LiZnAs (R-3m) by LAK => theoretical smallest direct gap 1.699 eV [observed: LiZnAs (F-43m): band gap 1.5 eV (direct)]
SrZn2Cl2F4 (Cm) by DFT-r2SCAN => direction-averaged optical dielectric constant 2.602, static refractive index n(0) averaged over directions 1.613
15R-ZnS (R3m) by DFT (LDA) => theoretical smallest direct gap 2.429 eV [observed: ZnS (zincblende, F-43m): band gap 3.8 eV (direct)]
Pt-Ag compound PtAg3 (C2/m) by DFT-r2SCAN => atomic volume 17 Å^3/atom